DFT results

PdAu6Sn (P-6m2, #187), neutral Pd(Au) defect (site 2 of 2), 24-site supercell, all Δμ = 0 relative to the elemental phases by MS-PBEl (remark: doubtful: it includes the strain energy of another functional's geometry) -> energy of formation -0.33 eV
YHf2Rh3 (P4/mmm), neutral Rh vacancy (13-fold site), 24-atom cell, from the pure elements by PET-MAD-S 1.6 (machine-learned potential) -> energy of formation 2.80 eV
Ba2Cu4GeSb3 (P-4m2, #115), neutral Sb(Cu) defect (site 1 of 3), 30-site supercell, all Δμ = 0 relative to the elemental phases by r2SCAN meta-GGA -> energy of formation 1.53 eV
ordered W0.5Mo4.5Ge3 (C2, #5), neutral N(i) defect, 32-site supercell, all Δμ = 0 relative to the elemental phases by BEEF-vdW (remark: doubtful: it includes the strain energy of another functional's geometry) -> energy of formation 1.90 eV